Formula  System  Method  Remark  Isotropic Si-29 hyperfine coupling constant of the atom with the largest spin density, charge state -1 [MHz]
vacancy on the Ge site near the interface of HfO2/SiO2 on Si0.5Ge0.5(001) pseudomorphic to Si  1.7 Å into the Si0.5Ge0.5 from interface 1, the upper (001) face of Si0.5Ge0.5 against SiO2, at a site bonded to 4 Si  hybrid DFT (HSE06)  one site in one model; this method missed its lab check  -511.8